Ru(Me-amd)2(CO)2 adsorbed on Ru(10-15) precovered with 5.9 CO per nm², 1.69 nm² cell, Me-amd: N,N'-dimethylacetamidinate by optB88-vdW//rev-vdW-DF2 (remark: the same calculation in rev-vdW-DF2 missed its lab check on clean surfaces; an adsorbed state may be short-lived) -> adsorption energy relative to that on the clean surface (positive = destabilized) 0.60 eV
SiHI2 adsorbed on a silicon-terminated NbSi2(10-12) slab precovered with 6.5 bromine atoms per nm², supercell area of 1.53 nm² by r2SCAN+rVV10//rev-vdW-DF2 (remark: the same calculation in rev-vdW-DF2 missed its lab check on clean surfaces; the surface itself rearranges; the layer rearranges into a higher form than its reference, and a lower one may exist; an adsorbed state may be short-lived) -> adsorption energy relative to that on the clean surface (positive = destabilized) 1.23 eV
Mo((CH3)3CN)2(N(CH3)2)2 adsorbed on Mo(321) precovered with 5.4 Al per nm², supercell area of 1.67 nm² by r2SCAN+rVV10//rev-vdW-DF2 (remark: the same calculation in rev-vdW-DF2 missed its lab check on clean surfaces; an adsorbed state may be short-lived) -> adsorption energy relative to that on the clean surface (positive = destabilized) 1.89 eV
H2 on Rh(111) in the presence of preadsorbed Cp (1.3 × 10¹⁴ cm⁻²), supercell area of 1.57 nm² by r2SCAN+rVV10//rev-vdW-DF2 (remark: the same calculation in rev-vdW-DF2 missed its lab check on clean surfaces; it may split as it lands; the slab's lower magnetic state isn't used; the clean surface's cell may differ in width) -> adsorption energy relative to that on the clean surface (positive = destabilized) 0.07 eV
Ni(acac) adsorbed on Al/Ni-terminated NiAl(110) precovered with 12.8 Al per nm², 0.94 nm² cell, acac: acetylacetonate by optB88-vdW//rev-vdW-DF2 (remark: the same calculation in rev-vdW-DF2 missed its lab check on clean surfaces; an adsorbed state may be short-lived; it binds differently on the clean surface) -> adsorption energy relative to that on the clean surface (positive = destabilized) -1.72 eV
Ir(EtCp)(cod) adsorbed on Ir(111) precovered with 3.7 NH per nm², 1.61 nm² cell, cod: 1,5-cyclooctadiene by rev-vdW-DF2 (remark: this method missed its lab check on clean surfaces; the search may have missed a lower arrangement of the layer; it binds differently on the clean surface) -> adsorption energy relative to that on the clean surface (positive = destabilized) 0.21 eV
MoO2Cl2 adsorbed on Si-terminated tetragonal MoSi2(112) precovered with 12.1 O per nm², 1.24 nm² cell by optB88-vdW//rev-vdW-DF2 (remark: the same calculation in rev-vdW-DF2 missed its lab check on clean surfaces; the surface itself rearranges; an adsorbed state may be short-lived; it may split as it lands; the layer has a lower arrangement that the search missed; may include a further rebuilding of the surface; it binds differently on the clean surface) -> adsorption energy relative to that on the clean surface (positive = destabilized) 1.43 eV
SiF adsorbed on Si-terminated C54 TiSi2(111) with 8.8 × 10¹⁴ atoms/cm² of predeposited Si, supercell area of 1.36 nm² by rev-vdW-DF2 (remark: this method missed its lab check on clean surfaces; an adsorbed state may be short-lived) -> adsorption energy relative to that on the clean surface (positive = destabilized) 0.29 eV
atomic Co adsorbed on Co/Si-terminated CoSi(100) precovered with 12.8 Si per nm², supercell area of 1.56 nm² by RPBE//rev-vdW-DF2 (remark: the same calculation in rev-vdW-DF2 missed its lab check on clean surfaces; the surface itself rearranges; the layer rearranges into a higher form than its reference, and a lower one may exist; the clean surface's cell may differ in width) -> adsorption energy relative to that on the clean surface (positive = destabilized) -1.28 eV